Computed values

Compound; Space group; System; Theory; Calculated band gap [eV]; experiment
CuSbS; Pnma; -; HSE06; 0.7; -
Ni3AlO6; P-3m1; -; r2SCANh; 0.0; -
KSi3As3; Pbam; -; HSE06; 2.0; -
Ga36AsN35; P3m1; -; r2SCANh; 2.5; -
cubic InP; F-43m; -; HSEsol; 1.4; band gap 1.35 eV (cubic (-43m))
double perovskite Ba2YBiO6; Fm-3m; -; HSE06; 3.9; -
Rh2Hg2B; Cmcm; -; HSE06; 0.0; -
SrZn2As2; P-3m1; start: r²SCAN; GW (G0W0 from r2SCAN); 1.2; -
KWSbO6; Ima2; -; HSE06; 4.5; -
Ca3Sn2O7; Cmc2_1; start: r²SCAN; GW (G0W0 from r2SCAN); 5.1; -
ZnGa2S4; P-42m; -; DD-r2SCANH with spin-orbit coupling; 3.7; -
Ti4VSiSb2; I4/mcm; -; r²SCAN; 0.0; -
ordered W0.5Mo0.5O3; Amm2; -; an optimally tuned hybrid with spin-orbit coupling; 3.0; -
ordered GaSb0.125P0.875; F-43m; start: r²SCAN; GW (G0W0 from r2SCAN); 1.7; -
SrLa2Te4; I-42d; -; HSE06; 1.9; -
Tl6PbI8; Fm-3m; -; r2SCANh; 3.0; -